We ran r²SCAN ΔSCF on r²SCAN+rVV10 geometries on a W atom (in Cl4W; bonded to 4 Cl, and to Si and Ni of the surface) of reacted WCl5 (split into Cl4W (on Ni and Si) and Cl (on Si)) on bare, unpassivated NiSi(010) (space group No. 62, Pnma setting, b shortest) (coverage 0.89 per nm²) (remark: not checked against measurements; the thin slab distorts; the surface is metastable, as it has a lower form; other products may be lower; about the mean of a spin-split line; less sure for a transition metal in a compound) and found that its W 4f7/2 BE shift from W with 6 bonded F neighbors in WF6 vapor (WF of the adsorbate-free surface added) is -9.17 eV, its tungsten 4f7/2 chemical shift (initial-state part, relative to tungsten bonded to 6 F in WF6 vapour, after adding the work function of the surface without adsorbates) is -5.08 eV and its final-state (FS) term of the W 4f7/2 CLS (ref. W bound to 6 F in WF6 gas, adsorbate-free surface WF added) is -4.09 eV.
We ran r²SCAN ΔSCF on r²SCAN+rVV10 geometries on a W atom (in F5W; bonded to 5 F, and to Co of the surface) of the adsorbed product of the step WF6 → WF5* + F* on bare Co(0001) (coverage 1.19 per nm²) (remark: not checked against measurements; the product may have lower forms; about the mean of a spin-split line; less sure for a transition metal in a compound) and found that its W 4f7/2 BE shift from W with 6 bonded F neighbors in WF6 vapor (WF of the adsorbate-free surface added) is -7.29 eV, its tungsten 4f7/2 chemical shift (initial-state part, relative to tungsten bonded to 6 F in WF6 vapour, after adding the work function of the surface without adsorbates) is -2.76 eV and its final-state (FS) term of the W 4f7/2 CLS (ref. W bound to 6 F in WF6 gas, adsorbate-free surface WF added) is -4.53 eV.